Calculated properties

WC run on K2NaLiZn2Se4 in C222 finished: calculated band gap = 1.46 eV
HSE run on CaRh4P3 in P4/mmm finished: calculated band gap = 0.00 eV
PET-MAD-S 1.6 (machine-learned potential) run on InGaPAs in Pmm2 finished: mean lattice thermal conductivity at 300 K = 26.41 W/(m K), mean lattice thermal conductivity at 300 K with a single isotope of each element = 26.64 W/(m K)
GGA-PBEsol run on Cu4Al in Cmmm finished: volume = 13.4 Å³/atom
optPBE-vdW run on TaNbRu4Pt2 in I4/mmm finished: density of states within about 0.2 eV of the Fermi level = 0.821 states/eV per atom
r²SCAN run on RuCoNiAl3 in P4mm, +1% biaxial strain in the (001) plane finished: lattice constant a = 2.958 Å, lattice constant c = 8.450 Å, density = 6.731 g/cm³, mean distance to the nearest neighbour = 2.508 Å, shortest distance from Al to its first shell of neighbours = 2.476 Å, longest distance from Al to its first shell of neighbours = 2.958 Å
optPBE-vdW run on Mg3ZnSe4 in Amm2, +2% biaxial strain in the (010) plane finished: energy relative to the unstrained cell = 4.689 meV/atom, mean in-plane stress, positive in tension = 1.385 GPa
HSE run on Cd3ZnIn2 in P4/mmm finished: density of states within about 0.2 eV of the Fermi level = 0.309 states/eV per atom
mBJ run on YScAlN3 in P3m1, -1.6% uniaxial strain along [1-100] finished: calculated band gap = 1.24 eV
r2SCAN+rVV10 run on SrNiGeN in P4/nmm finished: volume = 16.1 Å³/atom
r2SCAN-L run on inverse Heusler Co2NiGa finished: net magnetic moment = 0.80 μB/atom
GW (G₀W₀@HSE06) run on NiAs-type BaO in P6_3/mmc finished: calculated band gap = 4.12 eV; vs experiment: BaO (phase not stated): band gap 3.8 eV (123 to 303 K)